Al2PSb (R3m) by PBE -> frequency of the lowest Γ-point optical mode (negative values denote imaginary frequencies) 74.76 cm^-1
SSb2Sc2SeTe4 (Imm2, no. 44) by PET-OMat-S (machine-learned potential) -> frequency of the lowest Γ-point optical mode (negative values denote imaginary frequencies) -132.1 cm^-1